Simulation summary

Sr2Pt (space group R-3m) / r²SCAN+rVV10 / ΔE_f -0.62 eV per atom
Bi2CdO6Sn (space group R3) / r2SCAN / ΔE_f -1.44 eV per atom
half-Heusler AuMgSn / r2SCAN / ΔE_f -0.47 eV per atom
H2NaPd2 (space group I4/mmm) / r2SCAN / ΔE_f -0.16 eV per atom